{"formula": "monoclinic Mg4BiPN6", "sg": "Cm", "xc": "PBEsol", "K0 [GPa]": 126}
{"formula": "triclinic ordered ZnGePSb0.5As0.5", "sg": "P1", "case": "+2.4% (001) biaxial strain", "xc": "MACE-MPA-0+D3(BJ) (machine-learned potential)", "V/N [Å³ per atom]": 22.6}
{"formula": "monoclinic ordered ZnGeP1.5Sb0.5", "sg": "C2", "xc": "HISS+SOC", "computed smallest valence-to-conduction band gap at the same k-point [eV]": 1.703, "hole effective mass (harmonic mean over directions) [m₀]": 0.199}
{"formula": "Nb2PdPt5", "sg": "C222", "xc": "r²SCAN", "volumetric mass density [g/cm^3]": 16.89, "avg. NN distance rNN [Å]": 2.776, "cell length a [Å]": 5.564, "b [Å]": 8.056, "c-axis lattice parameter [Å]": 5.562, "average bond length from Pd to its 12 closest atoms [Å]": 2.802}
{"formula": "hexagonal Ni3Sn", "case": "+2.4% [1-100] uniaxial strain", "xc": "BEEF-vdW", "density of states N(E) averaged over approximately EF ± 0.2 eV [states/eV per atom]": 0.657, "strain-induced change in total energy [meV per atom]": 4.244, "uniaxial stress (+ tensile, − compressive) [GPa]": 4.212}
{"formula": "monoclinic ordered In0.75Ga0.25P0.5Sb0.5", "sg": "C2", "case": "+2% (100) biaxial strain", "xc": "MACE-MPA-0 (machine-learned potential)", "strain-induced change in total energy [meV per atom]": 4.363, "average in-plane normal stress (+ tensile, − compressive) [GPa]": 1.183}
{"formula": "orthorhombic WIn2AsO8", "sg": "Cmmm", "xc": "r²SCAN", "V/N [Å³ per atom]": 11.7}
{"formula": "Au4SnSiBi4", "sg": "Pm", "case": "+1.5% biaxial strain in the (001) plane, other dimensions held", "xc": "LDA", "density of states N(E) averaged over approximately EF ± 0.2 eV [states/eV per atom]": 0.475}
{"formula": "orthorhombic CaHAs", "sg": "Pnma", "xc": "HSE06", "computed smallest valence-to-conduction band gap at the same k-point [eV]": 1.295}
{"formula": "trigonal rubidium sodium tantalum oxide Rb2NaTa3O9", "sg": "P-3m1", "xc": "optB86b-vdW", "electron effective mass [m₀]": 0.40}
{"formula": "thortveitite-type Sc2Ge2O7", "sg": "C2/m", "case": "-3% (100) biaxial strain", "xc": "HSE06", "computed band gap Eg [eV]": 6.28}
{"formula": "tetragonal copper mercury aluminum selenide CuHg2AlSe4", "sg": "I-42m", "xc": "PET-OMat-S (machine-learned potential)", "remark": "without LO-TO splitting", "highest optical phonon frequency at Γ [cm-1]": 319}